According to DFT-PBEsol, CdBe3S2Se2 (R3m) has a volume per atom of 17.8 Å³ per atom.

According to hybrid DFT (HSE06), MnHg2MgTe4 (P-4m2) (remark: not the ground state) has a largest local magnetic moment (spin contribution) of 4.658 Bohr magnetons.

At the MACE-MPA-0 (machine-learned potential) level, HgMg4Se2Te3 (Imm2) (using the Mg4MnSe2Te3 cell parameters) shows a frequency of the lowest Γ-point optical mode (negative values denote imaginary frequencies) of 22.59 cm-1.

At the HISS level, GaNi2Mg (P4/mmm) (remark: doubtful: it relaxed to a cell whose proportions differ from the given one's by over 8%) shows a mean density of states in a window of roughly ±0.2 eV centred on E_F of 0.295 states/eV per atom, an average band velocity magnitude at E_F of 8.504 10⁵ m/s, a G_VRH of 50.49 GPa, an isotropic Young's modulus in the Voigt–Reuss–Hill (VRH) scheme of 135.0 GPa, an elastic modulus C11 of 242.8 GPa and an elastic modulus C12 of 50.90 GPa.